With N12, we obtain for bismuth substituting for antimony (site 3 of 3) in Y2ZnSb4 (P-4m2) (site fraction 1/16) a density of states within about 0.4 eV of the Fermi level of 0.315 states/eV per atom. Calculations on Nb7Mo (P4/mmm) with PBEsol yield a density of states within about 0.4 eV of the Fermi level of 1.231 states/eV per atom. With WC, we obtain for RuIr6Ni (P4/mmm) a density of states within about 0.4 eV of the Fermi level of 1.054 states/eV per atom. With r²SCAN, we obtain for a neutral N interstitial in BaPd2Bi3 (R-3m) (24-atom cell) a density of states within about 0.4 eV of the Fermi level of 0.418 states/eV per atom. With HISS, we obtain for Ti substituting for Hf in HfTaV2Ge2 (P4mm) (1 in 4) a density of states within about 0.4 eV of the Fermi level of 0.271 states/eV per atom. With PBEsol, we obtain for silver substituting for yttrium in tetragonal yttrium disilicide (site fraction 1/18) a density of states within about 0.4 eV of the Fermi level of 0.433 states/eV per atom. Calculations on a neutral vacancy on the cobalt sublattice (next to 5 Hf and 3 Zr) in ordered Hf0.75Zr0.25Co (R-3m) (supercell of 32 atoms) with r²SCAN yield a density of states within about 0.4 eV of the Fermi level of 0.500 states/eV per atom, a spin polarisation near the Fermi level of 56.92 %, a net spin moment of the cell of 13.09 μB and a largest spin moment on one atom of 1.473 μB. With r²SCAN, we obtain for HfZr4Zn3 (P4/mmm) (remark: doubtful: it relaxed to a cell whose proportions differ from the given one's by over 8%) a density of states within about 0.4 eV of the Fermi level of 0.745 states/eV per atom. Calculations on nickel substituting for platinum in V7Pt (Im-3m) (site fraction 1/4) with HSE12s yield a density of states within about 0.4 eV of the Fermi level of 0.856 states/eV per atom. Calculations on Li2CuAgO4 (Pmm2) with HSE06 yield a density of states within about 0.4 eV of the Fermi level of 0.234 states/eV per atom. With HSE06, we obtain for zinc substituting for nickel in Cr3Ni (Pm-3n) (site fraction 1/8) (remark: doubtful: the cells may differ in a second way, such as a distortion that only some of them made, so their differences needn't come from the stated change) a density of states within about 0.4 eV of the Fermi level of 0.825 states/eV per atom. With r²SCAN, we obtain for a neutral vacancy on the platinum sublattice in PtIn6 (P4/mmm) (supercell of 28 atoms) a density of states within about 0.4 eV of the Fermi level of 0.445 states/eV per atom. Calculations on chlorine substituting for oxygen in spinel Mg2VO4 (Cl doping level: 6.25%) with BEEF-vdW yield a density of states within about 0.4 eV of the Fermi level of 0.340 states/eV per atom, a spin polarisation near the Fermi level of 99.79 %, a net spin moment of the cell of 4.998 μB and a largest spin moment on one atom of 1.697 μB. With BEEF-vdW, we obtain for Si substituting for As in InGaAsSb (P4mm) (1 in 8) a density of states within about 0.4 eV of the Fermi level of 0.407 states/eV per atom. With r²SCAN+D3(BJ), we obtain for NbSn4S8Se2 (P-3m1) a density of states within about 0.4 eV of the Fermi level of 0.168 states/eV per atom. With PBEsol, we obtain for a neutral vacancy on the platinum sublattice (site 1 of 4) in Ti2Pt9Zn (P4/mmm) (supercell of 24 atoms) a density of states within about 0.4 eV of the Fermi level of 0.543 states/eV per atom. Calculations on kotulskite (palladium monotelluride) (P6_3/mmc) with rev-vdW-DF2 yield a density of states within about 0.4 eV of the Fermi level of 0.530 states/eV per atom. With PBEsol, we obtain for palladium substituting for ruthenium in LaRuSi2 (P2_1/m) (site fraction 1/8) a density of states within about 0.4 eV of the Fermi level of 0.415 states/eV per atom. With r²SCAN, we obtain for sulfur substituting for selenium in Ag5Se (P-62m) (site fraction 1/6) a density of states within about 0.4 eV of the Fermi level of 0.208 states/eV per atom. Calculations on a neutral chromium-on-molybdenum antisite in V4MoCr3 (Pmmm) (supercell of 32 atoms) with r²SCAN yield a density of states within about 0.4 eV of the Fermi level of 0.993 states/eV per atom. With OFR2, we obtain for Cr substituting for Ru in TaRuP (Pnma) (1 in 8) a density of states within about 0.4 eV of the Fermi level of 0.462 states/eV per atom. With rVV10, we obtain for a neutral Mo-on-Se antisite in NbMoSeTe3 (P3m1) (24-atom cell) a density of states within about 0.4 eV of the Fermi level of 0.286 states/eV per atom, a net spin moment of the cell of 0.000 μB and a largest spin moment on one atom of 0.000 μB. Calculations on Ba3ZrRu2O9 (P6_3/mmc) with LDA yield a density of states within about 0.4 eV of the Fermi level of 0.483 states/eV per atom. With HSEsol, we obtain for Zr6Al2InN3 (Cmcm) a density of states within about 0.4 eV of the Fermi level of 0.292 states/eV per atom. With r²SCAN, we obtain for Nb substituting for Ta (next to 2 Ag, 7 Al, 3 Cu and 4 Ta) in Ta2AgCuAl2 (Pm) (1 in 12) (remark: doubtful: the average over energy may be far from the value at the Fermi level itself, and can even change the other way) a density of states within about 0.4 eV of the Fermi level of 0.572 states/eV per atom. Calculations on silicon substituting for gallium in Mg2PtGaO6 (R3) (site fraction 1/4) with HSE06 yield a density of states within about 0.4 eV of the Fermi level of 0.279 states/eV per atom. Calculations on platinum substituting for palladium in LaYPd2 (P4/mmm) (site fraction 1/16) with HSE06 yield a density of states within about 0.4 eV of the Fermi level of 0.625 states/eV per atom. With r²SCAN, we obtain for B substituting for N (site 2 of 3) in Ti2W3N5 (P-6m2) (1 in 20) a density of states within about 0.4 eV of the Fermi level of 0.247 states/eV per atom. Calculations on HfIrSb (P-42m) with LDA yield a density of states within about 0.4 eV of the Fermi level of 0.316 states/eV per atom. Calculations on L12 TaIr3 (Pm-3m) with vdW-DF-cx yield a density of states within about 0.4 eV of the Fermi level of 0.424 states/eV per atom. With HSE06, we obtain for CoNi2InSb (P-6m2) (remark: doubtful: a missing or small moment may come from starting with too little spin, or none) a density of states within about 0.4 eV of the Fermi level of 0.482 states/eV per atom. With HSE06, we obtain for SnSi6C (P3m1) (remark: doubtful) a density of states within about 0.4 eV of the Fermi level of 0.105 states/eV per atom.